an unsupported 6-cation-layer (111) slab cleaved from ferroelectric o-Hf0.5Zr0.5O2 (Pca21) (polarization along the c axis, alternating Hf/Zr layers, bare surfaces) was studied in PBEsol on r2SCAN+rVV10 geometries (remark: not checked against measurements), where its relative energy of the parent bulk polymorph, referenced to bulk monoclinic P21/c equals 55.2 meV per cation and its vacuum level on the side the polarization points toward minus that on the opposite side equals -2.08 eV.
Within LDA on r2SCAN+rVV10 geometries, an unsupported 8-cation-layer (101) slab cleaved from ferroelectric o-ZrO2 (Pca21) (polar axis [001], (1×2) surface cell of 74 Å² with 3 × (OH⁻ adsorbed on the P+ surface, H⁺ on the P− surface)) (remark: not checked against measurements) is found to have a relative energy of the parent bulk polymorph, referenced to bulk monoclinic P21/c of 40.1 meV per cation.
a free-standing (112) film of 8 cation layers cut from tetragonal (P42/nmc) HfO2 (indexed on a 3.6 × 3.6 × 5.2 Å cell, with 1 × (O replaced by 2 F) on each face per 36 Å² cell) was studied in one-shot HSE06 on r2SCAN+rVV10 orbitals and geometries (remark: not checked against measurements), where its relative energy of the parent bulk polymorph, referenced to bulk monoclinic P21/c equals 155.5 meV per cation.